{"compound": "Sb at the Σ9 (114)[1-10] symmetric tilt grain boundary in bcc Mo", "system": "most stable site, one solute atom per 0.84 nm²", "method": "r2SCAN meta-GGA", "shortest Sb-Mo distance from the solute [Å]": 2.76, "Bader charge of the Sb solute [e]": -0.31, "Voronoi volume of the Sb solute [Å³]": 20.2}